{"compound": "adsorbed titanium atom on freestanding single-layer WS2 (2H phase) under a biaxial tensile strain of 2%", "method": "r2SCAN+rVV10", "ground-state charge for electron chemical potential at midgap [e]": 0.00}